Mo3PtN (No. 221), (111) facet / r²SCAN / surface energy 2.44 J/m²
cubic barium chloride (No. 225) / r2SCAN+rVV10 / density 3.57 g/cm³ / cohesive energy 4.63 eV/atom; vs observed: BaCl2 (Pnma): cohesive energy = 4.511 eV per atom (298 K); BaCl2 (α, Pnma): density = 3.86 g/cm³
NbPtAl (No. 194), (11-20) facet / r²SCAN / work function 4.85 eV
CsCdIn2As3 (No. 131) / r²SCAN / magnetic moment 0.00 μB per atom
Sc17Zr18Re (No. 5) / GGA-PBEsol / formation energy 0.02 eV per atom
titanium dioxide (No. 12) / r²SCAN / bulk modulus 196 GPa; vs observed: TiO2 (tetragonal): bulk modulus = 206 GPa (polycrystal, 293 K, isotropic average from single-crystal data)
Pd32C (No. 221), nonmagnetic calculation / r²SCAN / density 11.68 g/cm³ / cohesive energy 4.18 eV/atom / states at Fermi level 1.828 per eV per atom
Si3O4 (C2) / r²SCAN / magnetic moment 0.00 μB per atom
Li12O4ICl3 (Im-3m) / HSE / calculated band gap 5.30 eV
CaRhPdSi (Cmcm) / r²SCAN / shear modulus 46 GPa / Young's modulus 123 GPa
Ti4Al2Sb (P4/nmm) / r²SCAN / formation energy -0.49 eV per atom
Ag8MnGa7O8SeS7 (No. 1) / HSE / calculated least direct gap 0.90 eV
Rb2CaHfO4 (P2/c) / r2SCAN+rVV10 / magnetic moment 0.00 μB per atom
diiron phosphide (No. 189), (20-21) facet / r²SCAN / surface energy 1.55 J/m²
La3Lu3MoSb2 (No. 189) / r²SCAN / formation energy -0.67 eV per atom
Ni2HfGa (P63/mmc) / revTPSS / formation energy -0.63 eV per atom
Ba4La8Zn3FeO20 (No. 111) / r2SCAN+U / density 6.68 g/cm³ / energy above competing phases 7 meV/atom
BaCd3Al2Si2O10F2 (No. 5) / r²SCAN / density 4.87 g/cm³ / energy above competing phases 32 meV/atom / cohesive energy 5.34 eV/atom
Cd5SeS4 (No. 87) / HSE / calculated band gap 0.99 eV
NaSc5Ir4Ag2 (No. 129) / r²SCAN / formation energy -0.80 eV per atom
Cs(H2S)(SeH) (No. 8) / HSE / formation energy -0.48 eV per atom
chalcopyrite copper aluminum ditelluride / GGA-PBEsol / formation energy -0.29 eV per atom
AgCu2SbSe4 (No. 121) / r2SCAN+rVV10 / Debye mean of the sound speeds 1.91 km/s / highest sound speed in any direction 4.03 km/s / lowest sound speed in any direction 1.30 km/s / acoustic impedance of a polycrystal 22.4 MRayl / least lattice thermal conductivity at 300 K by Cahill's model 0.47 W/(m K)
Nb3Al2C2 (No. 187) / r²SCAN / bulk modulus 166 GPa